{"formula": "(CH3)3CNH2 adsorbed on Ru(0001) precovered with 1.9 (MeCp) per nm²", "case": "1.59 nm² cell", "xc": "rev-vdW-DF2", "closest N(ads)–Ru(surf) contact [Å]": 2.25, "maximum C–C bond distance in the adsorbate [Å]": 1.54, "d_C–N of the adsorbed species [Å]": 1.50}